First-principles data

Calculations on the TlSe-type In0.5Ga0.5Te(100) surface [I4/mcm] (d_slab = 4.1 Å) with TM (remark: doubtful: it includes the strain energy of another functional's geometry) yield a surface energy γ of 0.34 J/m2.
Calculations on Cs3RbSe12 [P1] with HSE06 yield a ΔEf of -0.59 eV atom⁻¹.
With PBEsol, we obtain for the Ag3 Ca1 Ga3(010) surface [P21/m] (d_slab = 6.5 Å) a work function φ of 3.91 eV.
Calculations on the B1 Ba1 Rh1(101) surface [P4/nmm] (d_slab = 10.8 Å) with PBEsol yield a work function φ of 3.18 eV.
Calculations on the Zn_{Mn} defect (next to 4 Co and 4 Mn) in Co1 Mn2 Sn1 [F-43m] (1/16 substitution) with HSE03 yield a density of states N(E) averaged over approximately EF ± 0.4 eV of 0.187 states/eV per atom, a spin polarization P close to the Fermi level of 40.46 %, a total magnetic moment per cell of 67.01 μB and a maximum atom-resolved spin moment of 3.920 μB.
With PBEsol, we obtain for the Zr_{W} defect in Mo3 Ta1 W1 [I4mm] (1/5 substitution) a substitution energy of -0.01 eV.
Calculations on the Cu2 In1 Pt3(010) surface [Cmmm] (d_slab = 6.0 Å) with r²SCAN yield a mean NN distance of 2.609 Å, a film thickness measured between the outermost atomic centers of 4.493 Å and a shortest nearest-neighbor distance of 2.535 Å.
Calculations on the (101) surface of YSc2Pd3 [P4/mmm] (9.4 Å film) with HSE06 yield a calculated bandgap energy of 0.00 eV.